Q: What does HSE give for a Si dangling bond (backed by two Si and one O) with added F near the interface of Al-doped HfO2/SiO2 on Si(001) (depth 0.5 Å in the Si, lower (001) face against SiO2, interface 4) (remark: one site in one model; shallow levels aren't counted; a lower structure may be missing)?
A: The stable charge state throughout the Si band gap is 0.00 e.